Calculations on the (11-20) surface of wurtzite AlP (space group P63mc) (9.6 Å film) with AM05 yield an ionisation energy of 5.62 eV. With SCAN, we obtain for scheelite-type AgReO4(001) (5.7 Å film) an ionisation energy of 7.35 eV. Calculations on YN(001) (space group Fm-3m) (14.5 Å film) with DFT (PBEsol) yield an ionisation energy of 3.23 eV. With SCAN, we obtain for Ca2NBr(11-20) (space group R-3m) (7.3 Å film) an ionisation energy of 3.08 eV. With HSE06@PBE, we obtain for alpha-PbF2(001) (3.9 Å film) an ionisation energy of 7.85 eV. With PBE+D3(BJ), we obtain for Mg2ZnO3(001) (space group Immm) (4.5 Å film) an ionisation energy of 3.91 eV. Calculations on a (001) film of SrS (about 12 Å thick, with Mg for the outermost Sr) with PBE0@PBE yield an ionisation energy of 7.01 eV. Calculations on Li3Al2GaO6(010) (space group C2/m) (8.5 Å film) with r2SCAN meta-GGA yield an ionisation energy of 6.29 eV.